First-principles data

LaYPt4Si4 (Cmmm) by PET-OMAD-S (machine-learned potential) -> lowest optical phonon at the zone centre (negative if imaginary) 49.61 cm⁻¹
zinc-blende GaP by r²SCAN -> Poisson's ratio (Hill average) 0.236, Vickers hardness (empirical estimate) 8.670 GPa, longitudinal speed of sound in a polycrystal 6.337 km/s, transverse speed of sound in a polycrystal 3.726 km/s, elastic Debye temperature 451.4 K; vs experiment: Poisson's ratio 0.31 (single crystal), hardness 940 kgf/mm² (zincblende), longitudinal speed of sound 6.32 km/s (298 K), transverse speed of sound 3.75 km/s, Debye temperature 456 K (zincblende)
ordered Ge₀.₅Si₀.₅O₂ (Cc) by GGA-PBE -> calculated band gap 4.2 eV
BeVCrO₄ (P2₁/c) by PBE+U -> lattice constant a 5.821 Å, lattice constant b 4.634 Å, lattice constant c 10.07 Å, β of the conventional cell 90.00 °
GaAlBAs₃ (P6₃mc) by PBE+D3(BJ) -> density of states within about 0.4 eV of the Fermi level 0.374 states/eV per atom
cubic SrTiO₃ by RPBE (remark: doubtful: it includes the strain energy of another functional's geometry) -> energy of formation -2.9 eV/atom; vs experiment: formation enthalpy -400.9 kcal/mol, or -3.477 eV/atom (298 K)
NiCrO₄ (Cmcm) by PBEsol+U -> largest spin moment on one atom 1.537 μB
C40 NbSi₂ (P6₄22), +3% uniaxial strain along [1-100], other dimensions held by GGA-PBEsol -> mean distance to the nearest neighbour 2.580 Å, shortest distance from Nb to its first shell of neighbours 2.608 Å, longest distance from Nb to its first shell of neighbours 2.901 Å